First-principles data

Compound; Space group; System; Functional; Remark; Result
Ga1 Na1 S2; #122; -; PET-MAD-S 1.6 (machine-learned potential); -; bulk modulus 36 GPa
Cu7 Ga1; #10; -; AM05; -; energy of formation -0.04 eV per atom
Ge1 Pd1 Pt1 Si1; #31; -; PET-OMat-S (machine-learned potential); -; lowest optical phonon at the zone centre (negative if imaginary) 55.11 cm⁻¹
bromellite (BeO); -; (101̄0) biaxial strain, ε = +1.6%; revPBE+D3(BJ); doubtful; lowest optical phonon at the zone centre (negative if imaginary) 251.5 cm⁻¹